Calculated properties

Li6MgMoO6F2 (Immm) / DFT-HSE06 / calculated min. direct gap: 3.80 eV